Computed values

According to r²SCAN+rVV10, a free-standing (111) film of 4 cation layers cut from rhombohedral (R3) HfO2 (indexed on a 5.1 × 5.1 × 5.1 Å cell, bare, faces named by its polarization as cut) (remark: not checked against measurements) has a relative energy of the parent bulk polymorph, referenced to bulk monoclinic P21/c of 189.1 meV per cation.
According to HISS, a single N-for-O substitution in an amorphous InGaZnO$_{4}$ model obtained by cooling at 3 K ps⁻¹ (at an O site originally bonded to Ga at 1.84 Å, Ga at 1.86 Å, In at 2.20 Å) (remark: a learned potential made the glass; not checked against measurements, and a related check on crystals missed; one site in one model) has an O vacancy filling energy relative to ½N$_{2}$ (q = 0 empty, q = -1 filled, E$_{F}$ at the CBM, negative if exothermic) of -1.36 eV and an O vacancy filling energy relative to ½N$_{2}$ (q = +2 empty, q = -1 filled, E$_{F}$ at the CBM, negative if exothermic) of -4.12 eV.